an O vacancy with added H near the interface of amorphous HfO2 on amorphous In2O3, 5.4 Å into the amorphous HfO2 from interface 1 by HISS (remark: one site in one model; shallow levels aren't counted; the passivant doesn't stay bonded at the defect; includes a wider rearrangement of the stack) => stable charge across the gap of amorphous In2O3 3 e